DFT results

ωB97M-V/SMD//B3LYP-D4 run on H3O⁺-mediated Si–N hydrolysis in the SiN_x cluster model SiF3-NHSiH3 in aqueous acid, 3 added explicit waters, c(etchant) = 1 mol/L, along the associative path (remark: this method missed its lab check; probably too high, as the hydronium must stay beside the bond) finished: Gibbs free energy of association of the separated reactants into the reactant complex at 25 °C = 36.1 kJ mol⁻¹, Gibbs free energy of the first transition state (Si-O bond formation) relative to the separated reactants at 25 °C = 52.3 kJ mol⁻¹, Gibbs energy change from the separated reactants to the first intermediate (adduct) at 25 °C = 46.3 kJ mol⁻¹, TS2 free energy vs. free reactants (2 H transfers, 25 °C) = 52.9 kJ mol⁻¹, relative free energy of the product complex (PC) at 25 °C, with the sum of the isolated reactants set to zero = -22.4 kJ mol⁻¹
a collision-limit estimate on CCSD(T)//PBE0-D3(BJ) run on the gas-phase reaction Fe(CO)4(PH3) → Fe(CO)3(PH3) + CO (remark: not checked against measurements; a ground state's spin is unsure; the program warned about an electronic state; a large T1 diagnostic) finished: log10 of an upper bound on the high-pressure rate constant in s⁻¹ at 200 °C = 0.7, log10 of an upper bound on the high-pressure rate constant in s⁻¹ at 300 °C = 4.0, log10 of an upper bound on the high-pressure rate constant in s⁻¹ at 400 °C = 6.4
r²SCAN + spin-orbit coupling run on BaZnGe [P63/mmc], r2SCAN structure finished: Sharvin conductance per unit area through the (0001) plane = 0.0643 ×10¹⁵ S/m², Sharvin conductance per unit area through the (10-10) plane = 0.120 ×10¹⁵ S/m², Sharvin conductance per unit area through the (11-20) plane = 0.120 ×10¹⁵ S/m², Sharvin conductance per unit area through the (10-11) plane = 0.115 ×10¹⁵ S/m²
harmonic transition-state theory on optB88-vdW//rev-vdW-DF2 run on CH2CH2CCCHCHC* + O* → CHCH2CCCHCHC* + OH* on Ir(211) (remark: the same calculation in rev-vdW-DF2 missed its lab check on barriers) finished: log10 of the forward rate coefficient in s⁻¹ per surface site at 200 °C, for unit coverages of the reactants = -1.2, log10 of the forward rate coefficient in s⁻¹ per surface site at 300 °C, for unit coverages of the reactants = 1.3, log10 of the forward rate coefficient in s⁻¹ per surface site at 400 °C, for unit coverages of the reactants = 3.1, common logarithm of the rate constant of the back reaction in s⁻¹ per site, at 300 °C and unit coverages = 1.5
PBE0-D3(BJ)/SMD//B3LYP-D4 with no outer waters run on aqueous-phase complex formation equilibrium [In(H2O)6]³⁺ + C2H3N4⁻ ⇄ [In(C2H4N4)(OH)(H2O)4]²⁺ + H2O, ligand, in any protonation state: 3-amino-1,2,4-triazole (remark: the same calculation in ωB97M-V/SMD missed its lab check; the method's mean absolute error on like measurements is 8.8 log units) finished: log10 of the stability constant at 25 °C = 23.5
ωB97M-V//ωB97X-D3(BJ) run on gaseous MoCp(CO), name: carbonyl(cyclopentadienyl)molybdenum (remark: a ground state's spin is unsure) finished: electronic energy of the sextet relative to the doublet = 0.10 eV, ΔE_elec (quartet − doublet) = 0.25 eV
ωB97X-V run on Ni(CO)3···CH3CH2I precursor complex on the gas-phase oxidative-addition pathway to Ni(C2H5)I(CO)3, singlet spin state finished: d(C–I) for the bond broken by the reaction = 2.14 Å, carbon-iodine bond order from Mayer analysis for the bond that the reaction breaks = 1.01, Ni–C distance (bond formed in the reaction) = 3.69 Å, bond order (Mayer) of the Ni–C bond formed on going from reactants to products = 0.00, Ni–I distance (bond formed in the reaction) = 2.66 Å, bond order (Mayer) of the Ni–I bond formed on going from reactants to products = 0.40
PBEsol ΔSCF on r²SCAN+rVV10 geometries run on Ru(0001)-p(2×2)-O (θ = 1/4, hcp sites), C atom (bonded to O, and to Ru of the surface) of intact adsorbed CO, coverage 0.99 × 10¹⁴ cm⁻² (remark: not checked against measurements) finished: C 1s binding energy shift relative to C bonded to O in gas-phase CO (work function of the adsorbate-free surface added) = -5.45 eV
r²SCAN with semicore states run on amorphous InGaZnO_x (In/Ga/Zn molar ratio 2/2/1), 14 Zn atoms, quenched, defect-free, sample ID 3 (remark: such values missed their lab check; a learned potential made the glass) finished: all-site mean magnitude of C_Q (eQV_zz/h) for ⁶⁷Zn = 25.6 MHz, mean absolute ⁶⁷Zn C_Q of the 8 ZnO4 sites = 22.9 MHz, mean absolute ⁶⁷Zn C_Q of the 3 ZnO5 sites = 19.2 MHz
DFT-r2SCAN run on H (interstitial) at a grain boundary in RuAl (CsCl prototype, symmetric tilt, Σ5 (210)[001]), 2.51 solutes per nm² of boundary finished: minimum H–Ru separation = 1.85 Å, dilation normal to the GB plane relative to the clean GB = 0.04 Å
ωB97M-V/SMD//B3LYP-D4 run on attack of HF2⁻, accompanied by NH4⁺, that cleaves the Si–O bond of SiF3-OSi(OH)3 (a molecular model of SiO2) in water, 3 extra explicit H2O, [preassociated etchant] = 1 M, associative mechanism (remark: this method missed its lab check; the change with temperature is unreliable) finished: ΔG‡(80 °C, largest rise from reactants or any earlier minimum) = 25.1 kJ mol⁻¹, log10 of the reaction rate per bond in 1/s from the Eyring equation at 80 °C with the preassociated etchant complex at 1 M = 9.1
transition-state theory on optB88-vdW//r²SCAN+rVV10 run on W native oxide, modeled as a-WO3 with 4.1 OH/nm², reaction RuCpEt(CO)2 → Ru(C5H5)(CO)2* + Et* (RuCpEt(CO)2 = dicarbonyl(cyclopentadienyl)(ethyl)ruthenium), 1.46 nm² slab cell, gas phase at 10 Pa (remark: r2SCAN+rVV10 missed its lab check on sticking probabilities; from a constrained structure, not a true saddle; one patch of a glass that a learned potential made; the product can fall back, so it assumes a further step that takes 1 s; with estimated vibrations) finished: log10 of the net turnover frequency in s⁻¹ at 150 °C, neglecting competing reactions = -12.4, log10 of the net turnover frequency in s⁻¹ at 250 °C, neglecting competing reactions = -12.7, log10 of the net turnover frequency in s⁻¹ at 350 °C, neglecting competing reactions = -12.9, log10 of the net turnover frequency in s⁻¹ at 450 °C, neglecting competing reactions = -13.0
DFT-r2SCAN run on Al3Sc (scandium trialuminide) [Pm-3m], isolated [100] nanowire with a diameter of 0.65 nm, made, 8 atoms/cell, cell formula Al6Sc2 (remark: not checked against measurements) finished: energy per atom relative to the bulk crystal at 0 K = 1.128 eV atom⁻¹, (E − E_bulk)/A at 0 K (A the nominal surface area) = 1.73 J m-2
RPBE//rev-vdW-DF2 run on reaction (Cp)* → CHCHCHCHCH* on Si-terminated MnP-type RhSi(011) (axes b < a < c) (remark: not checked against measurements) finished: ΔE_rxn (species adsorbed separately) = 0.79 eV
DFT-r2SCAN run on amorphous InGaZnO4 of low density (5.24 g/cm³), In atom (bonded to 5 O; 3.24 Å from the defect) at interstitial H (charge -1; as H on metal; nearest metals Zn at 1.8 Å, In at 1.9 Å, Zn at 2.7 Å, Ga at 2.7 Å and In at 2.8 Å) (remark: such values missed their lab check, which had only other elements; a learned potential made the glass; usually not the lowest form at this charge; includes a lasting rearrangement of the glass) finished: indium-115 quadrupolar coupling C_Q = 223 MHz, quadrupole asymmetry parameter η = 0.51
PBEsol on r²SCAN geometries run on Nb [Im-3m], Al on Nb's site (remark: not checked against measurements) finished: solution energy of Al relative to bulk Al = -0.67 eV
RPBE run on grain-boundary Cl in bcc Mo, S3 (111)[1-10] symmetric tilt boundary, 1 solute atom per 0.69 nm² (remark: the same calculation in r2SCAN missed its lab check) finished: E_seg at the most favorable segregation site, relative to a substitutional site in bulk Mo (negative if bound) = -1.62 eV
PBEsol on rescaled r²SCAN geometries (VASP) run on Al (aluminium) [Fm-3m], Cu substituting for Al at the (111) coherent twin boundary, ΔE = E(site) − E(bulk site) (remark: not checked against measurements) finished: site energy at 0.0 Å from the fault center (hexagonal stacking) = 0.023 eV, site energy ΔE in a cubic (ABC) stacking environment, 2.3 Å from the central plane of the planar defect = 0.033 eV, site energy ΔE in a cubic (ABC) stacking environment, 4.6 Å from the central plane of the planar defect = -0.014 eV
r²SCAN+rVV10 run on isolated slab with 6 metal-atom layers built from bulk P21/c HfO2 in the (-111) orientation, bare, doped with 1 Al for Hf and 1 F for O per 44 Å² cell, dopants in the second cation layer (remark: this method missed its lab check) finished: dopant site energy relative to the mid-film position (negative = more stable) = -0.272 eV per Al
DFT-r2SCAN run on m-hafnium(IV) oxide, interstitial H, q = +1 finished: on-site IFC of H (softest axis) = 2.1 eV/Å², intermediate principal value of the onsite force-constant tensor Φii of the hydrogen atom = 3.2 eV/Å², H self-force constant along the stiffest principal axis = 42.6 eV/Å²
DFT (LDA) run on wurtzite GaN alloyed with Sc at 8.33% of the cation sites, unstressed, one Ga44Sc4N48 SQS, +P to −P along the lowest unconstrained path located, 48 f.u. switched (remark: not checked against measurements) finished: polarisation switching barrier = 108.9 meV per formula unit
DFT-r2SCAN run on Cu solute atom in the Σ9 (221)/[1-10] symmetric tilt GB of face-centred cubic Rh, X_Rh substitutional at the GB, distance to GB plane 3.6 Å, one X atom per 0.87 nm² (remark: this method missed its lab check) finished: impurity segregation energy with respect to the substitutional position in bulk Rh (negative = attractive) = -0.07 eV
optB88-vdW//rev-vdW-DF2 run on Ta(NH)Br3 adsorbate on an ε-TaN(10-11) slab with N termination (remark: the same calculation in rev-vdW-DF2 missed its lab check; some starts fell apart, so it may be short-lived) finished: formation energy referenced to solid Ta and gas-phase HBr, NH3 and H2 = -7.64 eV
transition-state theory on rev-vdW-DF2//r²SCAN+rVV10 run on Si(100)-(2×1), with one H on each dimer atom, reaction Si-H* + Ru(cymene)(chd) → Si-Ru(cymene)(chd·H)* (Ru(cymene)(chd) = (1,3-cyclohexadiene)(p-cymene)ruthenium), 1.18 nm² cell, gas at 10 Pa (remark: this method missed its lab check on sticking probabilities; a lower path may exist; crowded by its periodic images; the saddle covers only part of the step; with estimated vibrations) finished: Arrhenius activation energy at 250 °C, relative to the adsorbed state = 1.42 eV, log10 of the surface reaction rate constant relative to the adsorbed state, k in s⁻¹, T = 250 °C = -0.3, log10 of the site-normalized forward reaction rate in s⁻¹ at 250 °C, treating the reaction as irreversible = -8.3
scalar-relativistic MP2 run on an isolated pair of neutral Ne and Ti atoms, lowest electronic state found, relative to the separate atoms (remark: not checked against measurements) finished: interaction energy ΔE_int at 1.5 Å = 5.593 eV, interaction energy ΔE_int at 1.6 Å = 3.644 eV, interaction energy ΔE_int at 1.8 Å = 1.693 eV, interaction energy ΔE_int at 2 Å = 0.934 eV, interaction energy ΔE_int at 2.2 Å = 0.597 eV, interaction energy ΔE_int at 2.4 Å = 0.407 eV
DD-r²SCAN run on β-Si3N4 [P63/m], Ge on Si's site next to interstitial H, in its lowest form at each charge (remark: not checked against measurements) finished: relaxation volume ΔV_rel of the +1 charge state, Fermi energy at the valence band edge = 5.8 Å^3, relaxation volume in charge state +1 with the Fermi level at the conduction band minimum = 8.1 Å^3, gradient of formation energy against tensile biaxial strain, (001) plane, charge +1, p-type limit (EF at VBM) = -170 meV/%, strain derivative of the defect formation energy for uniaxial stress along [100] (tensile strain positive), charge state +1, EF at the VBM, minimum over defect orientations = -58 meV/%, formation energy change per unit tensile strain under [100] uniaxial stress, highest value over orientations, q = +1, EF at the valence band maximum = -39 meV/%
PBE0-D3(BJ) run on gaseous AsI2 finished: r(As-I) between the central atom and the ligand = 2.520 Å, IAO charge on the central As = 0.15 e, central-atom As charge from Bader charge analysis = 0.42 e
r²SCAN-D4/SMD//B3LYP-D4 run on the aqueous cleavage of the In-O bond of In(OH)2(H2O)-OIn(OH)2(H2O) (a cluster model of In2O3) by HF with H3O⁺, 3 further explicit waters, etchant at 1 mol/L, its parts already together, a path on which the metal first binds the new group (remark: this method missed its lab check; includes the metal's uptake of water; the metal may hold too few waters; forms with a further bridge, which can be much lower, were left out) finished: Gibbs free energy of association of the separated reactants into the reactant complex at 25 °C = -136.0 kJ mol⁻¹, Gibbs free energy of the first transition state (In-F bond formation) relative to the separated reactants at 25 °C = -92.5 kJ mol⁻¹, Gibbs energy with respect to the infinitely separated reactants of the intermediate with the bond intact and a new group other than water coordinated to the metal at 25 °C = -129.6 kJ mol⁻¹, G(TS2) − G(separated reactants) for In–O bond breaking with H transfer at 25 °C = -73.3 kJ mol⁻¹, relative free energy of the product complex (PC) at 25 °C, with the sum of the isolated reactants set to zero = -86.3 kJ mol⁻¹
HSE06 ΔSCF on r²SCAN+rVV10 geometries run on α-cristobalite SiO2(101) surface with 4.9 single silanol groups per nm², Si atom (in H5HfO3Si; bonded to 3 H and O) of the adsorbed product of the step Hf-O-H* + SiH3(NiPr2) → Hf-O-SiH3* + HNiPr2 (earlier: HfCl4 binds at O-H and loses Cl as HCl, then H2O replaces the grafted group's Cl with OH, releasing HCl (three times)), coverage 0.61 × 10¹⁴ cm⁻² (remark: not checked against measurements; the product may have lower forms) finished: Si 2p3/2 core-level shift with respect to gaseous SiH3(NiPr2) (its Si bound to 3 H and N) = 0.70 eV
RPBE on r²SCAN+rVV10 geometries run on 1T-SnS2 monolayer, free-standing, with one top-side S point vacancy and one Cr atom (remark: not checked against measurements; a lower state that displaces an atom of the sheet isn't counted) finished: cross-layer diffusion barrier from the global-minimum site = 1.85 eV
DFT-PBEsol run on Ti-terminated rock-salt TiN(111) / hcp Ru(0001) junction, bottom layer named first, 7:9 surface-cell coincidence, residual strain ≤ 1.2%, close-packed rows at 19° to those of the preceding crystal (remark: the same calculation in r2SCAN missed its lab check; an idealized interface) finished: adhesion energy of ruthenium on TiN = 5.33 J m-2
DFT-PBEsol run on NiAl (nickel monoaluminide) [Pm-3m], under (123)[-1-11] shear, all other stress components relaxed finished: true shear stress τ at γ = 21% = 6.21 GPa, true shear stress τ at γ = 24.5% = 6.92 GPa, true shear stress τ at γ = 28% = 7.40 GPa, true shear stress τ at γ = 31.5% = 8.00 GPa, true shear stress τ at γ = 35% = 8.23 GPa, true shear stress τ at γ = 38.5% = 8.43 GPa